Calculated properties

We ran HSE06 ΔSCF on r2SCAN+rVV10 geometries on a surface Ga atom (bonded to 3 N, and to Cl of the adsorbate; 1.6 Å below the adsorbate-free surface's top heavy atom) beside reacted SiMe3Cl (split into C3H9FSi (with F from the slab, with no bond to the surface) and Cl (on Ga)) on GaN(10-10), with one F on each top Ga and one H on each top N (coverage 1.01 per nm²) (remark: its lab check passed, but had no case like this; its calibration, in a metal, may not carry over; other products may be lower) and found that its core-level Ga 2p3/2 binding energy (from the vacuum level of the adsorbate-free surface, calibrated to one measured line) is 1124.13 eV.
We ran HSE06 ΔSCF on r2SCAN+rVV10 geometries on a surface Ga atom (bonded to 5 O; 4.4 Å below the adsorbate-free surface's top heavy atom) beside intact adsorbed Pt(MeCp)Me3 on amorphous InGaZnO4 with 6.9 OH groups/nm² (coverage 0.86 per nm²) (remark: its lab check passed, but had no case like this; one small patch, and a learned potential made the glass; the surface is metastable, as it has a lower form; partly dissociated, with a bond stretched by over 18%; its calibration, in a metal, may not carry over; a bond of the surface opens) and found that its core-level Ga 2p3/2 binding energy (from the vacuum level of the adsorbate-free surface, calibrated to one measured line) is 1122.19 eV.
When a surface Ga atom (bonded to 5 O, and to Cl of the adsorbate; 1.8 Å below the adsorbate-free surface's top heavy atom) beside reacted SiMe3Cl (split into C3H9Si (on O) and Cl (on Ga)) on hydroxylated β-Ga2O3(010), with 5.8 terminal OH and 5.8 bridging OH per nm² (coverage 0.73 per nm²) is calculated with PBEsol ΔSCF on r2SCAN+rVV10 geometries (remark: its lab check passed, but had no case like this; its calibration, in a metal, may not carry over; other products may be lower), the core-level Ga 2p3/2 binding energy (from the vacuum level of the adsorbate-free surface, calibrated to one measured line) is 1122.27 eV.
We ran RPBE ΔSCF on r2SCAN+rVV10 geometries on a Ga atom (in ClGa; bonded to Cl) of reacted GaCl3 (split into ClGa (on Ti) and 2 × Cl (on Ti)) on bare (100) face of TiN (coverage 0.86 per nm²) (remark: its lab check passed, but had no case like this; its calibration, in a metal, may not carry over; other products may be lower) and found that its core-level Ga 2p3/2 binding energy (from the Fermi level, calibrated to one measured line) is 1117.77 eV.